intermetallic HfCoNiIn (F-43m, cubic) / r2SCAN / magnetic moment: 0.49 μB/atom
intermetallic Fe$_2$Rh$_2$Pt$_5$ (Fmmm, orthorhombic) / r2SCAN / magnetic moment: 1.08 μB/atom
Ba$_2$CuP$_2$O$_8$ (C2/m, monoclinic) / vdW-DF-cx (remark: not the ground state) / magnetic moment: 0.00 μB/atom
NpPd$_2$Si$_2$ (neptunium palladium silicide) (I4/mmm, tetragonal) / LDA (remark: not the ground state) / magnetic moment: 0.73 μB/atom
CoPd$_2$CuO (cobalt palladium copper oxide) (P4/mmm, tetragonal) / r2SCAN / magnetic moment: 0.39 μB/atom
NiTa$_2$F$_{12}$ (nickel tantalum fluoride) (P-1, triclinic), 2D sheet, 1-layer-thick film / HSE06 / magnetic moment: 0.13 μB/atom
Zr$_4$Ir$_4$FeCoNi$_2$Al$_4$ (I-42m, tetragonal) / r2SCAN / magnetic moment: 0.14 μB/atom
intermetallic MnFe$_3$Ni$_2$ (C2/m, monoclinic) / r2SCAN / magnetic moment: 2.10 μB/atom
intermetallic PdNiCu$_2$ (R-3m, rhombohedral), (10-10) surface plane, d$_{slab}$ = 5.2 Å / HISS / magnetic moment: 0.27 μB/atom
Zr$_4$Fe$_2$As$_3$ (zirconium iron arsenide) (Amm2, orthorhombic) / PBEsol / magnetic moment: 0.30 μB/atom
Sr2PbO4-type Mn$_2$GeO$_4$ / r2SCAN (remark: not the ground state) / magnetic moment: 1.43 μB/atom
MnCoSe$_2$ (manganese cobalt selenide) (P-4m2, tetragonal), 2D sheet, layer count 2 / r²SCAN+rVV10 / magnetic moment: 1.49 μB/atom
PbMn$_2$I$_6$ (lead manganese iodide) (C2/m, monoclinic), 2D sheet, layer count 2 / MS0 / magnetic moment: 1.11 μB/atom
VCrMnGe (vanadium chromium manganese germanide) (F-43m, cubic) / r²SCAN+rVV10 (remark: doubtful) / magnetic moment: 0.50 μB/atom
DyPd2In (Fm-3m) / r2SCAN / magnetic moment: 1.24 μB/atom
intermetallic TiPt$_2$Al$_4$ (R-3m, rhombohedral), (0001) surface plane, d$_{slab}$ = 13.8 Å / r2SCAN / magnetic moment: 0.13 μB/atom